Compound, Symmetry, Case, Functional, Remark, Surface energy [J m⁻²]
ordered Mg0.5Zn0.5S, Pnma, "(010) slab, thickness t = 3.7 Å", DFT-LDA, doubtful: it includes the strain energy of another functional's geometry, 0.6